Computed values

With HSE06, we obtain for Mg on In's site next to a vacancy of In in bixbyite In2O3 (Ia-3) (charge 0, spin 1, on the In site with 6 O at a mean 2.18 Å and the In site with 6 O at a mean 2.19 Å, about C1 symmetry, nucleus: In with 5 O at 2.09 to 2.16 Å, 3.71 Å from the atom with the most spin) (remark: the isotropic part lacks core polarization) a ¹¹⁵In isotropic hyperfine constant of -9.41 MHz and a ¹¹⁵In dipolar hyperfine coupling T (A∥ = A_iso + 2T) of 0.72 MHz. Calculations on a magnesium–fluorine defect pair (Mg_Zn–F_i) in indium gallium zinc oxide (P2/m) (Ga and Zn ordered in rows, charge 0, spin 1/2, about C1 symmetry, nucleus: In with 6 O at 2.16 to 2.23 Å, 5.09 Å from the atom with the most spin) with HSE06 (remark: a lower, rearranged state exists; the isotropic part lacks core polarization) yield a ¹¹⁵In isotropic hyperfine constant of -6.57 MHz and a ¹¹⁵In dipolar hyperfine coupling T (A∥ = A_iso + 2T) of -0.14 MHz. With DD-PBE0 on HSE06 geometries, we obtain for an indium vacancy (V_In) in zinc-blende indium monophosphide (charge 0, spin 1/2, about Cs symmetry, nucleus: In with 4 P at 2.56 to 2.57 Å, 4.36 Å from the atom with the most spin, mean of 2 alike) (remark: a lower, rearranged state exists; the state is in doubt; the isotropic part lacks core polarization) a ¹¹⁵In isotropic hyperfine constant of 219 MHz and a ¹¹⁵In dipolar hyperfine coupling T (A∥ = A_iso + 2T) of 6.91 MHz.